Relaxed structures from a DFT study of a Si dangling bond (backed by two Si and one O) near the interface of Al2O3 on Si(001)

They can include metastable forms and reference structures, such as a clean host or a free molecule. Learned potentials proposed many of the starting structures, and made any amorphous part.

A reaction's end (Al54ClH4O93Si104, net moment 1 μB), relaxed in r2SCAN:
256
Lattice="10.8885 0 0 0 10.8885 0 0.0498 0.3116 31.9149" pbc="T T T"
O 9.705 1.69 0.003
O 1.397 4.379 0.147
O 3.976 6.992 0.198
Si 6.093 10.371 0.428
Si 8.34 2.576 0.543
Si 10.709 0.48 0.646
Si 0.151 5.369 0.589
Si 5.118 5.888 0.585
Si 2.554 3.333 0.675
Si 2.891 8.088 0.746
Si 7.802 8.713 0.669
Si 6.849 1.311 1.826
Si 4.256 9.65 1.837
Si 1.455 1.611 1.897
Si 9.505 4.168 1.89
Si 6.801 6.972 1.872
Si 9.534 9.713 1.885
Si 1.324 6.898 1.986
Si 4.111 4.342 2.058
Si 2.846 0.161 3.154
Si 5.512 2.808 3.169
Si 8.177 5.588 3.2
Si 0.013 8.342 3.247
Si 8.203 0.132 3.336
Si 0.006 2.867 3.299
Si 5.471 8.289 3.319
Si 2.699 5.616 3.412
Si 1.434 9.708 4.546
Si 4.136 1.507 4.587
Si 6.839 4.201 4.562
Si 9.53 6.959 4.592
Si 9.564 1.506 4.664
Si 1.354 4.209 4.69
Si 4.1 6.975 4.691
Si 6.843 9.636 4.67
Si 0.065 0.137 5.964
Si 5.475 0.149 5.988
Si 2.756 2.838 5.985
Si 8.192 2.885 5.986
Si 5.479 5.56 5.962
Si 10.891 5.613 5.997
Si 8.199 8.285 6.016
Si 2.74 8.356 5.993
Si 6.842 1.512 7.346
Si 4.115 4.217 7.321
Si 1.389 6.972 7.341
Si 9.588 9.667 7.324
Si 1.399 1.484 7.354
Si 9.546 4.239 7.355
Si 6.829 6.914 7.35
Si 4.108 9.683 7.357
Si 2.744 0.132 8.734
Si 8.224 0.141 8.693
Si 0.023 2.858 8.705
Si 5.468 2.878 8.7
Si 2.764 5.589 8.685
Si 8.193 5.584 8.732
Si 0.036 8.326 8.713
Si 5.47 8.299 8.705
Si 4.115 1.507 10.041
Si 1.395 4.228 10.035
Si 6.861 9.661 10.042
Si 9.559 1.497 10.091
Si 6.835 4.216 10.076
Si 4.123 6.929 10.074
Si 9.557 6.977 10.056
Si 1.381 9.663 10.102
Si 5.513 0.17 11.377
Si 2.736 2.847 11.399
Si 0.033 5.607 11.383
Si 2.749 8.281 11.438
Si 10.904 0.131 11.488
Si 8.165 2.847 11.457
Si 5.52 5.6 11.46
Si 8.202 8.315 11.453
Si 4.152 4.165 12.71
Si 9.531 4.282 12.717
Si 4.173 9.678 12.681
Si 1.394 1.512 12.811
Si 6.818 1.472 12.847
Si 1.37 6.921 12.794
Si 6.893 6.955 12.86
Si 9.508 9.677 12.864
Si 2.807 5.508 14.036
Si 10.831 2.931 14.076
Si 5.52 8.418 14.123
Si 2.844 10.985 14.075
Si 5.435 2.849 14.192
Si 8.262 5.561 14.245
Si 10.866 8.267 14.182
Si 8.135 11.026 14.299
Si 4.144 6.961 15.267
Si 1.433 4.17 15.384
Si 1.42 9.672 15.374
Si 9.483 1.648 15.533
Si 6.819 4.182 15.546
Si 4.085 1.459 15.577
Si 9.586 6.934 15.69
Si 6.751 9.68 15.739
Si 0.431 0.584 16.446
Si 2.142 2.262 16.609
Si 2.664 8.139 16.63
Si 5.676 5.891 16.661
Si 0.508 5.797 16.775
Si 5.573 0.43 17.136
Si 7.942 2.72 17.073
O 1.561 7.015 17.142
Si 7.967 8.092 17.051
O 6.852 6.888 17.275
O 6.947 1.383 17.53
H 4.885 5.343 17.778
O 3.597 8.721 17.792
H 0.089 0.27 17.858
O 0.418 5.031 18.208
O 2.211 2.341 18.261
O 8.524 8.747 18.403
O 8.296 3.365 18.48
O 5.16 0.379 18.756
Al 1.612 0.848 19.328
Al 1.044 3.631 19.273
O 1.513 10.026 19.255
Al 7.01 0.88 19.457
O 5.466 7.636 19.547
Al 3.759 8.259 19.456
O 8.771 0.613 19.62
O 2.485 4.676 19.599
O 0.325 2.048 19.66
O 5.387 4.729 19.816
Al 1.166 6.05 19.79
O 7.924 5.626 19.869
Al 6.256 6.166 20.026
O 2.263 7.474 19.988
Al 8.645 9.629 19.956
O 10.702 7.211 20.108
Al 7.656 3.787 20.176
O 6.583 2.32 20.313
O 6.9 10.141 20.302
Al 0.872 8.792 20.359
Al 4.416 11.074 20.457
O 2.871 1.026 20.558
Al 9.833 1.596 20.645
Al 3.89 4.438 20.587
O 0.255 4.68 20.575
Al 9.133 6.632 20.735
O 4.295 9.373 20.722
O 10.191 9.646 20.784
Al 6.047 8.676 21.002
O 8.103 8.115 21.106
O 9.077 3.125 21.175
O 4.127 3.026 21.599
O 6.082 6.688 21.754
O 5.256 0.731 21.913
O 10.664 0.947 22.034
O 6.935 4.084 22.042
O 3.411 5.501 22.018
Al 2.799 1.929 22.09
Al 5.844 2.519 22.07
O 1.384 9.227 22.104
Al 10.473 4.425 22.174
O 9.099 5.672 22.246
O 1.529 3.159 22.378
Al 10.633 10.049 22.513
Al 4.651 6.495 22.75
O 6.263 9.155 22.764
O 7.357 1.701 22.912
Al 8.214 8.477 22.929
Al 6.695 10.95 22.912
Al 8.337 3.129 22.992
Al 2.19 4.661 23.024
O 0.738 5.625 23.05
Al 7.237 5.577 23.112
O 8.429 10.279 23.132
O 3.987 7.997 23.242
O 10.006 8.307 23.183
O 2.183 0.93 23.377
Al 2.432 8.8 23.414
O 10.081 3.161 23.465
Al 0.438 1.79 23.562
O 5.251 2.761 23.921
O 7.655 7.138 23.949
O 5.501 5.581 23.953
Al 10.918 7.002 23.956
O 10.775 10.84 24.234
O 7.947 4.346 24.323
Al 4.974 9.213 24.28
O 2.993 4.159 24.485
O 5.75 10.858 24.496
O 1.484 7.851 24.571
Al 4.768 4.235 24.719
O 3.22 9.799 24.696
Al 9.131 10.582 24.781
Al 5.083 1.461 25.071
Al 2.153 0.445 25.157
O 1.059 2.074 25.338
O 10.265 6.123 25.337
O 8.369 9.156 25.516
Al 8.873 5.05 25.614
Al 7.349 7.684 25.632
O 5.652 8.271 25.628
O 3.47 1.589 25.716
Al 2.359 3.129 25.922
O 8.524 0.798 25.992
Al 1.983 8.448 26.219
O 5.915 2.171 26.466
O 4.562 4.456 26.483
O 7.75 6.121 26.459
O 1.474 10.191 26.483
O 1.874 4.881 26.657
O 9.893 4.217 26.829
O 3.453 7.477 26.789
Al 0.285 5.72 26.905
Al 7.374 1.48 27.07
Al 3.429 5.747 27.084
O 0.749 7.488 27.118
Al 8.138 9.806 27.205
Al 5.179 8.159 27.427
O 7.237 8.318 27.577
O 9.822 9.765 27.628
Al 4.81 2.953 27.67
O 2.898 2.962 27.805
Al 9.695 2.946 28.01
Al 0.503 10.722 27.952
O 7.044 10.95 28.032
O 7.967 2.686 28.165
Al 7.619 6.649 28.187
O 5.683 6.624 28.319
Al 10.552 8.26 28.279
O 10.591 1.465 28.405
O 4.719 9.473 28.41
O 9.401 7.029 28.638
O 4.653 1.461 28.745
O 0.496 5.317 28.693
Al 1.925 4.289 28.791
O 1.993 0.325 28.881
O 3.337 5.387 28.868
O 5.648 3.885 28.953
Al 5.55 10.818 29.063
Al 2.941 1.707 29.202
O 0.643 9.289 29.229
O 7.995 5.275 29.295
Al 7.322 3.684 29.523
Al 5.017 5.469 29.454
Al 9.824 5.477 29.637
O 9.907 3.551 29.688
O 1.649 2.882 29.889
Al 10.921 2.124 30.124
Al 1.656 10.193 30.322
O 6.071 10.834 30.741
O 0.418 0.501 31.014
O 5.558 5.569 31.079
O 7.519 3.201 31.159
O 10.285 6.128 31.195
H 8.292 8.604 31.223
Cl 3.34 0.786 31.325
H 3.458 3.364 31.424
O 2.1 9.004 31.457

A reaction's end (Al54ClH3O93Si104), relaxed in r2SCAN:
255
Lattice="10.8885 0 0 0 10.8885 0 0.0498 0.3116 31.9149" pbc="T T T"
O 1.438 4.195 0.105
O 4.004 7.089 0.114
Si 8.334 2.581 0.541
Si 0.218 5.279 0.546
Si 5.087 5.924 0.518
Si 5.997 10.404 0.478
Si 7.722 8.738 0.643
Si 10.657 0.448 0.663
Si 3.018 8.25 0.731
Si 2.496 3.165 0.832
Si 6.842 1.323 1.83
Si 1.364 6.951 1.818
Si 9.53 4.158 1.881
Si 6.778 6.963 1.851
Si 9.477 9.689 1.875
Si 1.356 1.513 2.018
Si 4.104 4.343 1.993
Si 4.3 9.676 1.998
Si 2.823 0.138 3.246
Si 5.501 2.823 3.156
Si 8.179 5.583 3.173
Si 0.014 8.308 3.176
Si 8.187 0.131 3.341
Si 2.689 5.654 3.321
Si 10.846 2.859 3.353
Si 5.521 8.267 3.38
Si 4.134 1.532 4.604
Si 6.835 4.204 4.553
Si 9.536 6.954 4.566
Si 1.398 9.659 4.562
Si 9.53 1.488 4.7
Si 1.361 4.243 4.653
Si 4.089 6.954 4.682
Si 6.865 9.639 4.709
Si 0.052 0.118 5.97
Si 5.471 0.153 5.993
Si 2.751 2.869 5.974
Si 8.166 2.882 5.995
Si 5.473 5.553 5.956
Si 10.889 5.611 5.98
Si 2.729 8.327 5.992
Si 8.227 8.28 6.019
Si 1.395 1.492 7.338
Si 4.114 4.221 7.332
Si 9.541 4.239 7.346
Si 6.83 6.915 7.341
Si 4.096 9.677 7.349
Si 9.591 9.661 7.349
Si 6.826 1.512 7.366
Si 1.379 6.959 7.351
Si 2.74 0.135 8.715
Si 8.219 0.139 8.696
Si 0.018 2.856 8.691
Si 5.458 2.878 8.707
Si 2.761 5.585 8.688
Si 8.192 5.583 8.72
Si 0.04 8.32 8.72
Si 5.468 8.299 8.691
Si 4.104 1.504 10.044
Si 1.388 4.223 10.036
Si 6.852 9.659 10.044
Si 9.557 1.498 10.092
Si 6.834 4.221 10.075
Si 4.121 6.933 10.072
Si 9.552 6.974 10.058
Si 1.382 9.669 10.101
Si 5.508 0.17 11.37
Si 2.73 2.841 11.392
Si 8.164 2.848 11.446
Si 0.031 5.607 11.376
Si 5.522 5.604 11.447
Si 2.749 8.286 11.427
Si 8.198 8.313 11.444
Si 10.905 0.132 11.481
Si 4.149 4.168 12.698
Si 9.528 4.282 12.715
Si 4.171 9.679 12.679
Si 1.391 1.512 12.815
Si 6.819 1.473 12.843
Si 1.369 6.925 12.789
Si 6.891 6.958 12.861
Si 9.508 9.673 12.858
Si 2.811 5.511 14.013
Si 10.832 2.934 14.064
Si 5.517 8.415 14.108
Si 2.842 10.982 14.067
Si 5.437 2.853 14.171
Si 8.261 5.563 14.235
Si 10.865 8.268 14.175
Si 8.139 11.026 14.285
Si 4.137 6.965 15.263
Si 1.433 4.183 15.371
Si 1.422 9.668 15.377
Si 9.488 1.651 15.527
Si 6.813 4.186 15.541
Si 4.09 1.462 15.564
Si 9.587 6.932 15.693
Si 6.755 9.672 15.727
Si 0.447 0.599 16.427
Si 2.152 2.275 16.577
Si 5.673 5.895 16.649
Si 2.663 8.132 16.621
Si 0.51 5.798 16.765
Si 7.946 2.724 17.046
Si 7.962 8.089 17.035
Si 5.583 0.424 17.103
O 1.565 7.011 17.172
O 6.842 6.889 17.298
O 6.958 1.378 17.515
H 4.872 5.355 17.764
O 3.598 8.717 17.789
H 0.131 0.31 17.853
O 2.206 2.35 18.239
O 0.426 5.027 18.208
O 8.515 8.746 18.399
O 8.286 3.35 18.472
O 5.185 0.371 18.739
Al 1.075 3.625 19.249
Al 1.62 0.849 19.288
O 1.518 10.024 19.266
Al 7.025 0.886 19.412
Al 3.749 8.269 19.448
O 8.788 0.614 19.601
O 2.519 4.675 19.573
O 5.453 7.628 19.577
O 0.35 2.051 19.68
Al 1.18 6.049 19.746
O 5.438 4.703 19.817
O 7.939 5.622 19.851
Al 8.657 9.638 19.932
Al 6.275 6.167 20.011
O 2.268 7.473 19.998
Al 7.637 3.785 20.144
O 10.709 7.207 20.085
O 6.59 2.299 20.313
Al 0.875 8.782 20.347
O 6.915 10.164 20.316
Al 4.439 0.199 20.425
O 2.893 1.041 20.517
Al 9.839 1.605 20.628
Al 3.92 4.431 20.561
O 0.307 4.677 20.58
Al 9.138 6.638 20.697
O 4.296 9.39 20.708
O 10.19 9.636 20.793
Al 6.042 8.702 20.974
O 8.101 8.115 21.083
O 9.082 3.139 21.158
O 4.145 3.034 21.607
O 6.118 6.639 21.764
O 5.24 0.732 21.922
O 10.629 0.937 22.042
O 6.942 4.066 22.043
O 3.424 5.495 21.995
Al 2.828 1.909 22.061
Al 5.861 2.506 22.058
Al 10.455 4.441 22.145
O 1.398 9.217 22.1
O 9.102 5.695 22.225
O 1.545 3.119 22.385
Al 10.663 10.04 22.508
Al 4.667 6.475 22.736
O 6.244 9.14 22.737
O 7.378 1.677 22.903
Al 8.226 8.453 22.886
Al 6.691 10.935 22.902
Al 8.341 3.124 22.966
Al 2.191 4.652 22.977
O 0.738 5.614 23.05
Al 7.239 5.583 23.089
O 3.999 7.972 23.25
O 10.017 8.309 23.166
O 8.38 10.227 23.241
O 2.195 0.895 23.335
O 10.087 3.174 23.444
Al 2.446 8.779 23.402
Al 0.449 1.811 23.514
O 5.292 2.744 23.94
Al 10.924 7.001 23.939
O 5.505 5.579 23.967
O 7.678 7.152 23.951
O 10.786 10.818 24.24
O 7.964 4.354 24.299
Al 5.001 9.183 24.267
O 2.998 4.159 24.446
O 5.756 10.832 24.491
O 1.482 7.852 24.567
Al 4.769 4.218 24.696
O 3.224 9.764 24.717
Al 9.167 10.491 24.829
Al 2.173 0.446 25.093
Al 5.102 1.434 25.067
O 1.065 2.059 25.305
O 10.275 6.159 25.345
Al 8.886 5.067 25.58
Al 7.424 7.689 25.641
O 5.731 8.289 25.627
O 3.476 1.586 25.68
O 8.589 9.05 25.685
Al 2.357 3.142 25.866
O 8.579 0.62 26.162
Al 2.021 8.45 26.193
O 7.748 6.107 26.439
O 5.914 2.039 26.521
O 4.526 4.356 26.47
O 1.479 10.232 26.457
O 1.867 4.878 26.625
O 3.488 7.439 26.73
O 9.888 4.229 26.794
Al 0.289 5.756 26.905
Al 3.436 5.712 27.055
Al 7.376 1.376 27.153
O 0.812 7.526 27.166
Al 8.266 9.764 27.346
Al 5.205 8.114 27.394
O 7.267 8.303 27.65
Al 4.764 2.857 27.66
O 2.815 2.887 27.756
Al 0.466 10.894 27.767
O 9.975 9.75 27.939
Al 9.672 2.99 27.979
O 7.962 2.663 28.151
O 5.669 6.55 28.243
Al 7.626 6.61 28.164
O 7.084 10.89 28.191
O 10.601 1.53 28.333
O 4.698 9.414 28.365
Al 10.665 8.156 28.468
O 9.433 6.936 28.556
O 4.502 1.333 28.719
O 0.492 5.265 28.673
Al 1.904 4.235 28.758
O 3.329 5.311 28.831
O 5.624 3.792 28.934
O 1.849 11.025 28.971
Al 2.792 1.62 29.087
Al 5.487 10.74 29.087
O 7.96 5.251 29.291
Al 5.013 5.405 29.4
Al 7.306 3.65 29.514
Al 9.809 5.434 29.614
O 9.857 3.535 29.672
O 1.576 2.793 29.832
O 0.613 8.632 29.849
Al 10.837 2.112 30.152
Al 1.431 9.99 30.375
O 5.74 10.861 30.814
O 0.399 0.47 31.029
O 5.523 5.576 31.023
O 7.507 3.176 31.15
O 10.31 6.008 31.173
H 8.195 8.66 31.179
Cl 3.85 2.375 31.428
O 2.602 9.633 31.541
O 9.753 1.994 31.878

A reaction's end (Al54ClH4O93Si104, net moment 1 μB), relaxed in HSE06:
256
Lattice="10.8885 0 0 0 10.8885 0 0.0498 0.3116 31.9149" pbc="T T T"
O 1.29 4.298 0.017
O 3.958 7.083 0.11
Si 8.289 2.554 0.538
Si 0.088 5.373 0.53
Si 5.051 5.934 0.514
Si 5.989 10.363 0.49
Si 10.601 0.432 0.67
Si 2.978 8.24 0.741
Si 7.705 8.715 0.692
Si 2.07 3.532 1.263
Si 1.317 6.963 1.842
Si 6.814 1.297 1.855
Si 9.469 4.165 1.869
Si 6.726 6.957 1.885
Si 9.442 9.693 1.921
Si 1.313 1.483 1.997
Si 4.076 4.367 1.99
Si 4.27 9.666 2
Si 2.798 0.143 3.24
Si 5.457 2.824 3.151
Si 8.129 5.574 3.192
Si 10.879 8.324 3.209
Si 10.821 2.864 3.331
Si 2.667 5.672 3.339
Si 8.167 0.144 3.376
Si 5.484 8.276 3.403
Si 4.095 1.541 4.609
Si 1.329 4.249 4.649
Si 6.781 4.208 4.566
Si 9.502 6.953 4.575
Si 1.37 9.686 4.579
Si 9.494 1.524 4.722
Si 4.046 6.987 4.717
Si 6.833 9.649 4.723
Si 0.02 0.144 5.979
Si 5.439 0.167 6
Si 2.715 2.883 5.978
Si 8.12 2.9 6.013
Si 5.435 5.571 5.966
Si 10.863 5.615 5.986
Si 8.199 8.287 6.026
Si 2.695 8.361 6.019
Si 1.369 1.506 7.347
Si 4.084 4.231 7.336
Si 6.803 6.925 7.347
Si 9.566 9.673 7.349
Si 6.792 1.523 7.377
Si 9.51 4.252 7.353
Si 1.349 6.971 7.356
Si 4.07 9.701 7.367
Si 2.716 0.156 8.728
Si 8.196 0.15 8.697
Si 5.429 2.892 8.715
Si 10.88 2.871 8.694
Si 2.735 5.598 8.69
Si 8.169 5.599 8.726
Si 0.015 8.334 8.724
Si 5.446 8.314 8.695
Si 1.367 4.236 10.038
Si 6.834 9.67 10.046
Si 4.082 1.52 10.055
Si 9.537 1.509 10.093
Si 6.812 4.233 10.076
Si 4.101 6.945 10.072
Si 9.531 6.988 10.062
Si 1.362 9.681 10.103
Si 5.494 0.184 11.368
Si 2.709 2.858 11.397
Si 8.147 2.862 11.442
Si 5.505 5.62 11.446
Si 10.903 5.622 11.374
Si 2.733 8.299 11.425
Si 8.181 8.327 11.446
Si 10.889 0.147 11.481
Si 4.135 4.183 12.697
Si 9.515 4.294 12.708
Si 4.16 9.69 12.674
Si 1.378 1.523 12.818
Si 6.806 1.487 12.839
Si 1.357 6.937 12.786
Si 6.878 6.969 12.859
Si 9.497 9.685 12.856
Si 2.8 5.526 14.01
Si 10.82 2.948 14.059
Si 5.507 8.428 14.104
Si 2.838 10.996 14.063
Si 5.429 2.87 14.165
Si 8.255 5.576 14.227
Si 10.859 8.281 14.169
Si 8.131 0.153 14.274
Si 4.136 6.971 15.261
Si 1.422 4.194 15.361
Si 1.426 9.674 15.367
Si 9.484 1.659 15.517
Si 6.814 4.198 15.534
Si 4.091 1.475 15.556
Si 9.585 6.942 15.685
Si 6.755 9.685 15.713
Si 0.453 0.611 16.403
Si 2.147 2.287 16.559
Si 5.682 5.909 16.644
Si 2.663 8.137 16.616
Si 0.509 5.807 16.761
Si 7.947 2.731 17.036
Si 7.966 8.105 17.023
Si 5.595 0.437 17.089
O 1.556 7.023 17.153
O 6.842 6.914 17.28
O 6.968 1.383 17.503
H 0.144 0.325 17.832
H 4.899 5.365 17.769
O 3.591 8.708 17.794
O 2.188 2.358 18.221
O 0.443 5.041 18.208
O 8.516 8.76 18.386
O 8.285 3.349 18.463
O 5.204 0.377 18.725
Al 1.079 3.628 19.246
Al 1.623 0.857 19.282
O 1.502 10.037 19.279
Al 7.038 0.888 19.401
Al 3.744 8.266 19.451
O 8.796 0.608 19.603
O 2.518 4.671 19.593
O 5.442 7.611 19.613
O 0.357 2.055 19.681
Al 1.176 6.047 19.746
O 5.432 4.702 19.823
O 7.935 5.612 19.856
Al 8.66 9.633 19.926
Al 6.275 6.155 20.042
O 2.259 7.476 19.996
Al 7.647 3.775 20.138
O 10.706 7.203 20.088
O 6.597 2.295 20.308
Al 0.872 8.781 20.348
O 6.923 10.166 20.31
Al 4.456 0.212 20.406
O 2.912 1.054 20.499
Al 9.848 1.597 20.626
Al 3.922 4.428 20.574
O 0.302 4.676 20.577
Al 9.139 6.628 20.696
O 4.3 9.406 20.687
O 10.184 9.622 20.802
Al 6.037 8.72 20.964
O 8.098 8.105 21.076
O 9.085 3.128 21.152
O 4.156 3.033 21.62
O 6.134 6.607 21.79
O 5.248 0.731 21.913
O 10.642 0.926 22.035
O 6.952 4.052 22.048
O 3.432 5.493 22.007
Al 2.842 1.902 22.054
Al 5.873 2.498 22.055
Al 10.459 4.438 22.142
O 1.4 9.206 22.105
O 9.107 5.687 22.222
O 1.555 3.107 22.379
Al 10.67 10.032 22.508
O 6.238 9.137 22.728
Al 4.68 6.462 22.753
O 7.387 1.667 22.9
Al 8.236 8.44 22.876
Al 6.691 10.929 22.896
Al 8.351 3.116 22.955
Al 2.195 4.639 22.972
O 0.743 5.601 23.055
Al 7.248 5.57 23.09
O 10.024 8.3 23.177
O 8.375 10.213 23.238
O 2.213 0.887 23.332
O 4.007 7.964 23.254
O 10.098 3.16 23.429
Al 2.453 8.772 23.403
Al 0.463 1.802 23.501
Al 0.047 6.991 23.947
O 7.683 7.146 23.944
O 5.309 2.729 23.951
O 5.512 5.562 23.986
O 10.784 10.816 24.232
O 7.994 4.347 24.294
Al 5.011 9.174 24.266
O 3.009 4.135 24.429
O 5.755 10.825 24.485
O 1.495 7.844 24.569
Al 4.769 4.197 24.695
O 3.231 9.75 24.723
Al 9.171 10.471 24.817
Al 2.185 0.449 25.089
Al 5.109 1.424 25.074
O 1.083 2.052 25.293
O 10.295 6.156 25.36
Al 8.913 5.062 25.576
Al 7.436 7.675 25.631
O 5.748 8.286 25.63
O 3.487 1.584 25.703
O 8.595 9.035 25.677
Al 2.355 3.158 25.861
O 8.592 0.588 26.167
Al 2.05 8.439 26.186
O 7.752 6.089 26.418
O 1.492 10.226 26.448
O 5.928 2.021 26.534
O 4.505 4.321 26.472
O 1.87 4.89 26.569
O 3.511 7.413 26.736
O 9.906 4.231 26.812
Al 0.307 5.743 26.931
Al 3.412 5.684 27.055
Al 7.395 1.358 27.151
O 0.86 7.514 27.182
Al 8.275 9.752 27.331
Al 5.218 8.085 27.389
Al 4.765 2.841 27.655
O 7.307 8.28 27.653
O 2.783 2.881 27.769
Al 0.469 10.869 27.753
O 9.985 9.732 27.926
Al 9.728 2.98 27.985
O 8.02 2.633 28.142
Al 7.657 6.583 28.136
O 5.709 6.532 28.24
O 7.096 10.875 28.187
O 10.681 1.538 28.335
O 4.724 9.392 28.355
O 9.499 6.859 28.461
Al 10.678 8.138 28.451
O 4.494 1.308 28.718
O 0.555 5.198 28.704
O 3.364 5.278 28.837
O 5.664 3.775 28.916
Al 1.962 4.184 28.896
Al 2.778 1.544 29.001
O 1.835 10.96 28.971
Al 5.507 10.708 29.091
O 7.998 5.231 29.276
Al 5.052 5.395 29.394
Al 7.355 3.632 29.473
Al 9.842 5.418 29.599
O 9.899 3.507 29.693
O 1.703 2.697 29.943
O 0.562 8.606 29.866
Al 10.896 2.088 30.179
Al 1.384 9.959 30.393
O 5.788 10.796 30.811
O 0.353 0.444 31.035
O 5.525 5.594 31.023
O 7.422 3.1 31.122
O 10.187 6.093 31.151
H 8.203 8.632 31.24
H 5.668 2.693 31.308
Cl 4.387 2.475 31.54
O 2.564 9.622 31.549
O 9.71 1.979 31.878
